| crystal | symmetry | theory | result |
|---|---|---|---|
| FeCo₂Pt₈ | No. 12 | HSE06 | theoretical energy gap 0.00 eV |
| RbKFe2Se4 | C2 | r²SCAN+rVV10 | 4p orbital population per Rb atom (occupied states) 6.0; occupied Rb 4p band center relative to the valence band maximum -10.79 eV; 3p orbital population per K atom (occupied states) 6.0; occupied K 3p band center relative to the valence band maximum -13.92 eV; 3d orbital population per Fe atom (occupied states) 6.3; occupied Fe 3d band center relative to the valence band maximum -3.68 eV |